Calculated properties

Within r2SCAN+rVV10 shifted to the HSE06 gap, In₂S₃TeZn in P1, No. 1 is found to have a refractive index extrapolated to infinite wavelength of 2.53, an electronic dielectric constant of 6.39, a real refractive index (589 nm) of 2.80, a long-wavelength birefringence of 0.050, a birefringence (λ = 589 nm) of 0.147 and an energy at which direct absorption first reaches 1 per micrometre of 2.15 eV.